Crystal & System & Functional & Remark & Result \\
\hline
O vacancy with added S near the amorphous SiO$_2$/amorphous InGaZnO$_4$ interface (model 2) & 0.5 Å from interface 2 on the amorphous InGaZnO$_4$ side & TASK & one site in one model; one charge is only metastable; the glass itself may hold the carrier; the same calculation in HSE06 missed its lab check & (+1/0) charge transition level above the VBM of amorphous InGaZnO$_4$ -0.31 eV \\
V_O near the a-Al$_2$O$_3$/a-InGaZnO$_4$ interface & distance to interface 1 = 6.4 Å, in a-InGaZnO$_4$, nearest neighbors 2 × In, 2 × Zn & TASK & one site in one model; the glass itself may hold the carrier; the defect moves or rebonds away from this site; not converged with the cell's size; a lower structure may be missing; the same calculation in HSE06 missed its lab check & (+2/0) charge transition level above the VBM of amorphous InGaZnO$_4$ 2.47 eV \\